Simulation summary

tetragonal CuInS2(110) covered by cubic NaCl(110) by r2SCAN+rVV10 with HSE06 band edges => hole barrier from NaCl into CuInS2 -3.08 eV, electron barrier from CuInS2 into NaCl 2.42 eV
tetragonal AlInAs2(112) [zincblende (110)] covered by tetragonal ZnSnAs2(110), fit 2 by r2SCAN+rVV10 (remark: not checked against measurements) => hole barrier from ZnSnAs2 into AlInAs2 0.28 eV, electron barrier from AlInAs2 into ZnSnAs2 -0.57 eV
tetragonal ZnF2(100) covered by orthorhombic Ag2GeO3(011) by r2SCAN+rVV10 with HSE06 band edges => hole barrier from Ag2GeO3 into ZnF2 2.57 eV, electron barrier from ZnF2 into Ag2GeO3 -2.34 eV
monoclinic LaNbO4(010) covered by olivine-type BeAl2O4(101) by r2SCAN+rVV10 with HSE06 band edges => hole barrier from BeAl2O4 into LaNbO4 0.78 eV, electron barrier from LaNbO4 into BeAl2O4 3.92 eV